[r²SCAN with a full core hole] amorphous In-Ga-Zn-O (In:Ga:Zn = 2:3:1), O atom (neighbours Ga at 1.85 Å (which has 4 O), Zn at 1.98 Å (5 O), In at 2.07 Å (4 O)), defect-free, quenched sample 2, 1 eV broadening, energy scale calibrated to ZnO's measured peak (remark: such values missed their lab check; a learned potential made the glass): oxygen K-edge XAS onset (0.25 Mb cross-section threshold) = 532.20 eV, E_centroid (O K-edge XAS, 528–548 eV) = 538.38 eV, position of the 1st of 3 absorption peaks at the O K edge = 533.9 eV, position of the 2nd of 3 oxygen K-edge absorption peaks = 537.6 eV, O K-edge photoabsorption peak location (no. 3 of 3) = 542.0 eV
[LAK with a full core hole on r²SCAN geometries] a-GaZnO (Ga:Zn = 2:1), O atom (neighbours Ga at 1.84 Å (which has 4 O), Ga at 1.88 Å (5 O), Zn at 1.97 Å (4 O)), defect-free, quenched sample 2, 1 eV broadening, energy scale calibrated to ZnO's measured peak (remark: such values missed their lab check; a learned potential made the glass): oxygen K-edge XAS onset (0.25 Mb cross-section threshold) = 532.32 eV, E_centroid (O K-edge XAS, 528–548 eV) = 538.67 eV, position of the only O K-edge absorption peak = 534.4 eV
[r²SCAN with half a core hole] amorphous In-Ga-Zn-O (In:Ga:Zn = 1:3:2), O atom (neighbours Zn at 1.89 Å (which has 4 O), Zn at 1.98 Å (4 O), In at 2.04 Å (5 O)), defect-free, quenched sample 8, 1 eV broadening, energy scale calibrated to ZnO's measured peak (remark: such values missed their lab check; a learned potential made the glass): oxygen K-edge XAS onset (0.25 Mb cross-section threshold) = 531.09 eV, E_centroid (O K-edge XAS, 528–548 eV) = 538.77 eV, position of the 1st of 3 absorption peaks at the O K edge = 534.3 eV, position of the 2nd of 3 oxygen K-edge absorption peaks = 537.4 eV, O K-edge photoabsorption peak location (no. 3 of 3) = 540.7 eV
[r²SCAN with half a core hole] a-InGaO (In:Ga = 1:1), hydroxyl's O at interstitial H (charge +1) (remark: such values missed their lab check; a learned potential made the glass; some sites include a lasting rearrangement of the glass): O K-edge XAS onset energy averaged over 32 sites (at a cross section of 0.25 Mb, broadened by 1 eV, aligned to the experimental ZnO peak) = 533.46 eV, min E_onset of the O K edge (32 sites, σ_abs = 0.25 Mb, broadening 1 eV, aligned to exp. ZnO peak) = 532.59 eV, photon energy at which the O K-edge absorption cross-section rises to 0.25 Mb (highest of 32 sites, 1 eV broadening, calibrated on the experimental ZnO peak) = 534.60 eV, O K-edge onset std. dev. (1σ, 32 sites) = 0.51 eV, mean O K-edge absorption onset over the 5 sites bonded to 2 In (cross-section threshold 0.25 Mb, 1 eV broadening, calibrated to the measured ZnO peak) = 533.07 eV, site-averaged oxygen K-edge X-ray absorption onset for the 9 atoms bound to 2 indium and 1 gallium (taken at 0.25 Mb after 1 eV broadening and calibration to the experimental peak of ZnO) = 533.73 eV
[LAK with a full core hole on r²SCAN geometries] a-GaZnO (Ga:Zn = 1:2), O atom (neighbours Ga at 1.83 Å (which has 5 O), Zn at 1.88 Å (4 O), Zn at 1.94 Å (4 O)), defect-free, quenched sample 6, 1 eV broadening, energy scale calibrated to ZnO's measured peak (remark: such values missed their lab check; a learned potential made the glass): oxygen K-edge XAS onset (0.25 Mb cross-section threshold) = 532.01 eV, E_centroid (O K-edge XAS, 528–548 eV) = 538.80 eV, position of the 1st of 4 absorption peaks at the O K edge = 533.5 eV, position of the 2nd of 4 oxygen K-edge absorption peaks = 534.7 eV, O K-edge photoabsorption peak location (no. 3 of 4) = 537.8 eV, oxygen K-edge absorption peak energy (4th of 4 peaks) = 544.8 eV
[r²SCAN with a full core hole] amorphous In-Ga-Zn-O (In:Ga:Zn = 10:1:1), O atom (neighbours In at 2.07 Å (which has 5 O), In at 2.19 Å (5 O), In at 2.19 Å (6 O)), defect-free, quenched sample 5, 1 eV broadening, energy scale calibrated to ZnO's measured peak (remark: such values missed their lab check; a learned potential made the glass): oxygen K-edge XAS onset (0.25 Mb cross-section threshold) = 531.14 eV, E_centroid (O K-edge XAS, 528–548 eV) = 538.03 eV, position of the 1st of 3 absorption peaks at the O K edge = 532.6 eV, position of the 2nd of 3 oxygen K-edge absorption peaks = 535.9 eV, O K-edge photoabsorption peak location (no. 3 of 3) = 538.7 eV
[r²SCAN with a full core hole] amorphous In-Ga-Zn-O (In:Ga:Zn = 2:2:1), O atom (neighbours Ga at 1.91 Å (which has 4 O), Zn at 2.02 Å (4 O), Zn at 2.05 Å (4 O), In at 2.15 Å (5 O)), defect-free, quenched sample 8, 1 eV broadening, energy scale calibrated to ZnO's measured peak (remark: such values missed their lab check; a learned potential made the glass): oxygen K-edge XAS onset (0.25 Mb cross-section threshold) = 532.33 eV, E_centroid (O K-edge XAS, 528–548 eV) = 538.57 eV, position of the 1st of 4 absorption peaks at the O K edge = 534.0 eV, position of the 2nd of 4 oxygen K-edge absorption peaks = 538.2 eV, O K-edge photoabsorption peak location (no. 3 of 4) = 541.0 eV, oxygen K-edge absorption peak energy (4th of 4 peaks) = 545.4 eV
[LAK with a full core hole on r²SCAN geometries] a-InZnO (In:Zn = 5:1), O atom (of a hydroxyl; neighbours In at 2.10 Å (which has 4 O), In at 2.29 Å (6 O), In at 2.38 Å (6 O); H at 1.002 Å; 1.0 Å from the defect) at interstitial H (charge +1; as a hydroxyl; nearest metals In at 2.5 Å, In at 2.7 Å, In at 2.8 Å, In at 2.8 Å and In at 2.9 Å), 1 eV broadening, energy scale calibrated to ZnO's measured peak (remark: such values missed their lab check; a learned potential made the glass): oxygen K-edge XAS onset (0.25 Mb cross-section threshold) = 533.16 eV, E_centroid (O K-edge XAS, 528–548 eV) = 539.20 eV, position of the 1st of 2 absorption peaks at the O K edge = 534.5 eV, position of the 2nd of 2 oxygen K-edge absorption peaks = 539.0 eV
[LAK with a full core hole on r²SCAN geometries] amorphous Ga-Zn oxide (Ga:Zn = 5:1), O atom (neighbours Ga at 1.80 Å (which has 4 O), Ga at 1.83 Å (4 O), Zn at 2.03 Å (5 O)), defect-free, quenched sample 7, 1 eV broadening, energy scale calibrated to ZnO's measured peak (remark: such values missed their lab check; a learned potential made the glass): oxygen K-edge XAS onset (0.25 Mb cross-section threshold) = 532.45 eV, E_centroid (O K-edge XAS, 528–548 eV) = 539.19 eV, position of the 1st of 2 absorption peaks at the O K edge = 534.5 eV, position of the 2nd of 2 oxygen K-edge absorption peaks = 538.2 eV
[LAK with a full core hole on r²SCAN geometries] amorphous In-Ga-Zn-O (In:Ga:Zn = 3:1:1), O atom (neighbours Ga at 1.85 Å (which has 4 O), Ga at 1.88 Å (5 O), Ga at 1.99 Å (5 O)), defect-free, quenched sample 7, 1 eV broadening, energy scale calibrated to ZnO's measured peak (remark: such values missed their lab check; a learned potential made the glass): oxygen K-edge XAS onset (0.25 Mb cross-section threshold) = 532.35 eV, E_centroid (O K-edge XAS, 528–548 eV) = 538.99 eV, position of the 1st of 3 absorption peaks at the O K edge = 534.9 eV, position of the 2nd of 3 oxygen K-edge absorption peaks = 541.3 eV, O K-edge photoabsorption peak location (no. 3 of 3) = 546.2 eV
[r²SCAN with half a core hole] a-InGaO (In:Ga = 1:5), O atom (neighbours Ga at 1.95 Å (which has 4 O), Ga at 1.98 Å (5 O), Ga at 2.01 Å (5 O), Ga at 2.27 Å (5 O); 3.87 Å from the defect) at an O vacancy (charge +2; the missing O was bonded to 1 In and 2 Ga; nearest metals Ga at 2.4 Å, Ga at 2.6 Å, In at 2.6 Å, In at 3.0 Å and Ga at 3.1 Å), 1 eV broadening, energy scale calibrated to ZnO's measured peak (remark: such values missed their lab check; a learned potential made the glass; includes a lasting rearrangement of the glass): oxygen K-edge XAS onset (0.25 Mb cross-section threshold) = 532.57 eV, E_centroid (O K-edge XAS, 528–548 eV) = 539.15 eV, position of the 1st of 3 absorption peaks at the O K edge = 535.4 eV, position of the 2nd of 3 oxygen K-edge absorption peaks = 541.1 eV, O K-edge photoabsorption peak location (no. 3 of 3) = 545.9 eV
[r²SCAN with half a core hole] a-InZnO (In:Zn = 1:5), O atom (neighbours Zn at 1.94 Å (which has 4 O), Zn at 1.97 Å (5 O), Zn at 2.10 Å (5 O), In at 2.12 Å (6 O)), defect-free, quenched sample 2, 1 eV broadening, energy scale calibrated to ZnO's measured peak (remark: such values missed their lab check; a learned potential made the glass): oxygen K-edge XAS onset (0.25 Mb cross-section threshold) = 532.07 eV, E_centroid (O K-edge XAS, 528–548 eV) = 538.73 eV, position of the only O K-edge absorption peak = 536.5 eV
[r²SCAN with half a core hole] a-InZnO (In:Zn = 1:2), O atom (neighbours Zn at 1.90 Å (which has 5 O), Zn at 1.99 Å (5 O), In at 2.12 Å (6 O), In at 2.27 Å (5 O)), defect-free, quenched sample 7, 1 eV broadening, energy scale calibrated to ZnO's measured peak (remark: such values missed their lab check; a learned potential made the glass): oxygen K-edge XAS onset (0.25 Mb cross-section threshold) = 531.96 eV, E_centroid (O K-edge XAS, 528–548 eV) = 538.86 eV, position of the 1st of 4 absorption peaks at the O K edge = 535.0 eV, position of the 2nd of 4 oxygen K-edge absorption peaks = 536.5 eV, O K-edge photoabsorption peak location (no. 3 of 4) = 542.6 eV, oxygen K-edge absorption peak energy (4th of 4 peaks) = 547.0 eV
[LAK with a full core hole on r²SCAN geometries] amorphous In-Ga-Zn oxide (In:Ga:Zn = 1:3:6), O atom (neighbours Zn at 1.90 Å (which has 3 O), Zn at 1.97 Å (4 O), Zn at 2.02 Å (4 O), Zn at 2.05 Å (4 O); 2.74 Å from the defect) at an O vacancy (charge +2; the missing O was bonded to 1 Ga and 3 Zn; nearest metals Zn at 2.3 Å, Zn at 2.5 Å, Zn at 2.6 Å, Ga at 2.8 Å and Zn at 3.2 Å), 1 eV broadening, energy scale calibrated to ZnO's measured peak (remark: such values missed their lab check; a learned potential made the glass; includes a lasting rearrangement of the glass): oxygen K-edge XAS onset (0.25 Mb cross-section threshold) = 531.96 eV, E_centroid (O K-edge XAS, 528–548 eV) = 538.25 eV, position of the 1st of 2 absorption peaks at the O K edge = 534.0 eV, position of the 2nd of 2 oxygen K-edge absorption peaks = 537.0 eV
[r²SCAN with a full core hole] a-InGaO (In:Ga = 2:1), O atom (neighbours In at 2.08 Å (which has 5 O), In at 2.18 Å (6 O), In at 2.18 Å (6 O), In at 2.25 Å (6 O)), defect-free, quenched sample 4, 1 eV broadening, energy scale calibrated to ZnO's measured peak (remark: such values missed their lab check; a learned potential made the glass): oxygen K-edge XAS onset (0.25 Mb cross-section threshold) = 532.23 eV, E_centroid (O K-edge XAS, 528–548 eV) = 537.85 eV, position of the 1st of 2 absorption peaks at the O K edge = 533.9 eV, position of the 2nd of 2 oxygen K-edge absorption peaks = 537.3 eV
[r²SCAN with half a core hole] a-GaZnO (Ga:Zn = 1:1), O atom (neighbours Ga at 1.86 Å (which has 4 O), Ga at 1.89 Å (4 O), Zn at 1.96 Å (4 O); 3.16 Å from the defect) at an O vacancy (charge +2; the missing O was bonded to 2 Ga and 1 Zn; nearest metals Zn at 2.7 Å, Ga at 2.7 Å, Ga at 3.1 Å, Zn at 3.7 Å and Ga at 3.8 Å), 1 eV broadening, energy scale calibrated to ZnO's measured peak (remark: such values missed their lab check; a learned potential made the glass): oxygen K-edge XAS onset (0.25 Mb cross-section threshold) = 532.26 eV, E_centroid (O K-edge XAS, 528–548 eV) = 538.80 eV, position of the 1st of 3 absorption peaks at the O K edge = 535.8 eV, position of the 2nd of 3 oxygen K-edge absorption peaks = 537.8 eV, O K-edge photoabsorption peak location (no. 3 of 3) = 542.3 eV